First-principles data

[transition-state theory on r2SCAN+rVV10] bare TiN(100), tricarbonyl(trimethylenemethane)ruthenium adsorbed on a full inhibitor layer of pentanenitrile (bound by BuCN → C5H8N* + ½ H2; 2.8 per nm²), less one molecule per cell,, 1.78 nm² cell, gas at 10 Pa (remark: not checked against measurements; with estimated vibrations): log₁₀ of the equilibrium fractional surface coverage of the undissociated molecule at 250 °C, reactions excluded = -2.0
[transition-state theory on r2SCAN+rVV10] F/NH-terminated amorphous Si3N4 (4.3 F nm⁻², 4.3 NH nm⁻²), reaction N-H* + Ru(dmbd)(CO)3 → N-Ru(CO)3(dmbd·H)* (Ru(dmbd)(CO)3 = tricarbonyl(2,3-dimethylbutadiene)ruthenium), 1.16 nm² cell, gas at 10 Pa (remark: this method missed its lab check on sticking probabilities; its edge-sharing tetrahedra may be unusually reactive; one patch of a glass that a learned potential made; the slab has a lower form; with estimated vibrations): log10 of the prefactor of the reaction from the adsorbed state in s⁻¹ at 250 °C = 11.7, log10 of the forward rate constant from the adsorbed state (s⁻¹) at 250 °C = -5.3
[transition-state theory on r2SCAN+rVV10] bare W(110) slab, pentakis(dimethylamido)tantalum adsorbed on a full inhibitor layer of butanethiol (bound by BuSH → C4H9S* + ½ H2; 6.1 per nm²), less one molecule per cell,, 1.48 nm² cell, gas at 10 Pa (remark: not checked against measurements; the reference layer relaxed to a lower form; with estimated vibrations): log₁₀ of the equilibrium fractional surface coverage of the undissociated molecule at 250 °C, reactions excluded = -10.2
[transition-state theory on r2SCAN+rVV10] amorphous HfO2 with 6.7 OH per nm², reaction O-H* + MoO2Cl2 → O-MoO2Cl* + HCl at a full inhibitor layer of bis(dimethylamino)dimethylsilane (bound by SiMe2(NMe2)2 + H* → SiC4H12N* + C2H7N; 1.7 per nm²), less one molecule per cell,, 1.19 nm² cell, gas at 10 Pa (remark: not checked against measurements; a lower path may exist; from a constrained structure, not a true saddle; includes a rearrangement of the surface; one patch of a glass that a learned potential made; the top may be a constrained point on the way into the layer; with estimated vibrations): Arrhenius E_a of the reaction from the adsorbed state at 400 °C = 0.85 eV, log10 of the prefactor of the reaction from the adsorbed state in s⁻¹ at 400 °C = 13.2, log10 of the forward rate constant from the adsorbed state (s⁻¹) at 400 °C = 6.8, log10 of the reverse rate constant in s⁻¹ at 400 °C = 10.0, log10 of the reaction probability per surface collision at 400 °C = -0.3
[transition-state theory on r2SCAN+rVV10] bare Cu(111) slab, reaction [C4H9S]* + Hf(MeCp)2Me2 → Me* + [C4H9S]Hf(MeCp)2Me (Hf(MeCp)2Me2 = dimethylbis(methylcyclopentadienyl)hafnium) at a full inhibitor layer of butanethiol (bound by BuSH → C4H9S* + ½ H2; 6.1 per nm²), 1.48 nm² cell, gas at 10 Pa (remark: not checked against measurements; a structure isn't fully relaxed; a surface atom is drawn up, over an unknown barrier; an inhibitor lifts off the surface, over an unknown barrier; from a constrained structure, not a true saddle; its electronic state is in doubt; the final products' energy is unknown; with estimated vibrations): log10(net TOF / s⁻¹) at 150 °C, without competing reactions = -48.5, log10(net TOF / s⁻¹) at 250 °C, without competing reactions = -39.7, log10(net TOF / s⁻¹) at 350 °C, without competing reactions = -33.6
[r2SCAN+rVV10] bare Mo(110) slab, reaction [C3H4F3S]* + MoCl5 → Cl* + [C3H4F3S]MoCl4 at a full inhibitor layer of CF3C2H4SH (bound by CF3C2H4SH → C3H4SF3* + ½ H2; 5.9 per nm²), 1.54 nm² cell (remark: not checked against measurements; a structure isn't fully relaxed; the top may be a constrained point on the way into the layer): E_TS relative to the separated reactants = 4.01 eV
[transition-state theory on HSE06-D3(BJ)//r2SCAN+rVV10] amorphous SiO2 film surface with an areal OH density of 4.1/nm², reaction [C2H3O2]* + RuCpEt(CO)2 → [C2H3O2]Ru(C5H5)Et(CO)* + CO (RuCpEt(CO)2 = dicarbonyl(cyclopentadienyl)(ethyl)ruthenium) at a full inhibitor layer of acetic acid (bound by AcOH + OH* → C2H3O2* + H2O; 3.4 per nm²), less one molecule per cell,, 1.45 nm² cell, gas at 10 Pa (remark: not checked against measurements; an unconfirmed saddle; one patch of a glass that a learned potential made; the slab has a lower form; with estimated vibrations): log10 of the forward rate constant from the adsorbed state (s⁻¹) at 250 °C = -12.4
[rev-vdW-DF2//r2SCAN+rVV10] native-oxide model for ruthenium consisting of a disordered RuO2 layer on Ru(0001) with 3.8 OH per square nanometre, MoCl5 adsorbed on a full inhibitor layer of 3-hexyne (bound by hexyne → C6H10*; 0.6 per nm²), 1.57 nm² cell (remark: not checked against measurements; its electronic state is in doubt; one patch of a glass that a learned potential made): energy of molecular adsorption, with negative values meaning bound = -1.60 eV
[transition-state theory on r2SCAN+rVV10] bare Ru(0001), reaction [C4H6O]H* + RuO4 → [C4H6O]ORuO2(OH)* at a full inhibitor layer of butanal (bound by butanal → C4H7O* + ½ H2; 3.8 per nm²), 1.57 nm² cell, gas at 10 Pa (remark: not checked against measurements; its electronic state is in doubt; with estimated vibrations): log10 of the reaction probability per surface collision at 250 °C = -0.1
[transition-state theory on HSE06-D3(BJ)//r2SCAN+rVV10] clean amorphous Al2O3, reaction RuCp2 → Ru(C5H5)* + C5H5* (RuCp2 = bis(cyclopentadienyl)ruthenium), 1.11 nm² cell, gas at 10 Pa (remark: r2SCAN+rVV10 missed its lab check on sticking probabilities; a lower path may exist; includes a rearrangement of the surface; one patch of a glass that a learned potential made): Arrhenius E_a of the reaction from the adsorbed state at 250 °C = 2.61 eV, log10 of the forward rate constant from the adsorbed state (s⁻¹) at 250 °C = -11.1, log10 of the gross forward rate per site in s⁻¹ at 250 °C, not corrected for the reverse reaction = -13.1
[rev-vdW-DF2//r2SCAN+rVV10] H/Ge(100)-(2×1) at one H per dimer atom, reaction Ge-H* + MoCl5 → Ge-Cl* + MoHCl4, 1.28 nm² cell (remark: not checked against measurements): ΔE, separated reactants → adsorbed products = -0.71 eV, ΔE, separated reactants → separated products = -0.03 eV, product desorption energy = 0.68 eV
[HSE06-D3(BJ)//r2SCAN+rVV10] amorphous MoO3 with 4.1 OH per nm² (a model of molybdenum's native oxide), reaction O-H* + Ru(tmm)(CO)3 → O-Ru(CO)3(tmm·H)* (Ru(tmm)(CO)3 = tricarbonyl(trimethylenemethane)ruthenium) at a full inhibitor layer of bis(dimethylamino)dimethylsilane (bound by SiMe2(NMe2)2 + H* → SiC4H12N* + C2H7N; 2.0 per nm²), 1.46 nm² cell (remark: not checked against measurements; a structure isn't fully relaxed; from a constrained structure, not a true saddle; one patch of a glass that a learned potential made): E_TS relative to the separated reactants = 1.27 eV, ΔE‡ (from the adsorbed state) = 1.81 eV, increase in TS energy caused by the inhibitor, relative to the uninhibited surface, each at its best site = 1.29 eV
[transition-state theory on r2SCAN+rVV10] H/Si(100)-(2×1) at one H per dimer atom, reaction Si-H* + SnCl4 → Si-SnCl3* + HCl, 1.18 nm² cell, gas at 10 Pa (remark: this method missed its lab check on sticking probabilities; an approximate top, which may be no true saddle): log10 of the prefactor of the reaction from the adsorbed state in s⁻¹ at 250 °C = 12.8, log10 of the forward rate constant from the adsorbed state (s⁻¹) at 250 °C = 1.9
[r2SCAN+rVV10] wurtzite-type CoO(0001) surface with a bridging OH coverage of 5.7 nm⁻² (model of the native oxide of Co), reaction C2H5O* + H2 → EtOH + H* at a full inhibitor layer of ethanol (bound by EtOH + OH* → C2H5O* + H2O; 5.7 per nm²), 1.40 nm² cell (remark: this method missed its lab check on layers' densities and losses; the reference surface relaxed to a lower form): E_TS relative to the separated reactants = 0.54 eV, ΔE, separated reactants → adsorbed products = 0.26 eV, ΔE, separated reactants → separated products = 1.23 eV, reaction energy from the separated reactants to the separated products, with the surface annealed = 1.10 eV, product desorption energy = 0.97 eV
[transition-state theory on r2SCAN+rVV10] pristine NiSi(010) in the Pnma setting, where b is the smallest lattice parameter, MoCl5 adsorbed on a full inhibitor layer of (dimethylamino)trimethylsilane (bound by SiMe3(NMe2) → SiC5H14N* + ½ H2; 0.9 per nm²), 1.13 nm² cell, gas at 10 Pa (remark: not checked against measurements; the slab has a lower form; with estimated vibrations): log₁₀ of the equilibrium fractional surface coverage of the undissociated molecule at 400 °C, reactions excluded = 0.0
[RPBE//r2SCAN+rVV10] bare TiC(100), reaction HfCp(NMe2)3 → C11H22HfN3* + H* (by C-H scission; HfCp(NMe2)3 = (cyclopentadienyl)tris(dimethylamido)hafnium), 1.21 nm² cell (remark: not checked against measurements): ΔE, separated reactants → adsorbed products = 2.09 eV
[transition-state theory on optB88-vdW//r2SCAN+rVV10] bare cubic TaN(100), distorted, reaction MoO2Br2 → MoO2Br* + Br*, 1.54 nm² cell, gas at 10 Pa (remark: r2SCAN+rVV10 missed its lab check on sticking probabilities; a structure isn't fully relaxed; its electronic state is in doubt; other bonds change too; the ideal slab's distortion is peculiar to this cell; the product can fall back, so it assumes a further step that takes 1 s): log10(net TOF / s⁻¹) at 150 °C, without competing reactions = -2.8, log10(net TOF / s⁻¹) at 250 °C, without competing reactions = -2.1, log10(net TOF / s⁻¹) at 350 °C, without competing reactions = -1.7, log10(net TOF / s⁻¹) at 450 °C, without competing reactions = -1.4